Within HSE06 hybrid DFT, monoclinic MgNaRbO2 (C2/c) (+3% (001) biaxial strain, out-of-plane dimension fixed) is found to have a calculated direct band gap of 3.896 eV, an energy difference ΔE with respect to the unstrained lattice of 9.696 meV/atom and a mean biaxial stress (tension positive) of 3.107 GPa.